Simulation summary

HSE06 (partly with r2SCAN force constants) + T-matrix and Boltzmann transport gives Ta replacing Al (Ta_Al) in zinc-blende aluminum monophosphide (space group No. 216) (q = +2, without phonon-carrier scattering) (remark: the same calculation in r2SCAN missed its lab check on dopants that give free carriers; the defect's scattering is probably a little low; from a small supercell, whose images affect the defect strongly) a n_defect for a 10% reduction in κ_L at 300 K of 1.3e+18 cm⁻³ and a n_defect for a 50% reduction in κ_L at 300 K of 3.1e+19 cm⁻³.